With PBEsol on r²SCAN+rVV10 geometries, we obtain for WZ Al0.67Sc0.33N(0001) between (0001)-oriented titanium plates with no voltage across them (8 cation planes thick, ordered alloy with zigzag chains of the rarer cation, hcp Ti strained to fit the film, single domain) (remark: the same calculation in HSE06 missed its lab check; an electrode reconstructed; an interface reacted) a Φ_n (P pointing away from the interface) of 0.65 eV, a Φ_n (P pointing toward the interface) of 0.86 eV, a Schottky barrier for holes Φ_Bp (P away from the contact) of 2.11 eV and a Φ_p (P pointing toward the interface) of 1.90 eV.

With PBEsol on r²SCAN+rVV10 geometries, we obtain for WZ GaN(0001) between (0001)-oriented ruthenium plates with no voltage across them (8 cation planes thick, hcp Ru strained to fit the film, abrupt single-domain model) (remark: the same calculation in HSE06 missed its lab check; in GaN, electron barriers came out too high and hole barriers too low) a Φ_n (P pointing away from the interface) of 0.72 eV, a Φ_n (P pointing toward the interface) of 1.25 eV, a Schottky barrier for holes Φ_Bp (P away from the contact) of 1.17 eV and a Φ_p (P pointing toward the interface) of 0.64 eV.